DFT results

Compound, Symmetry, System, Functional, DOS within ~0.2 eV of EF [states/eV per atom]
Sr2Pd3CuBi4 intermetallic, "P-4m2, no. 115", -1.6% axial strain in the [100] direction, optB86b-vdW, 0.451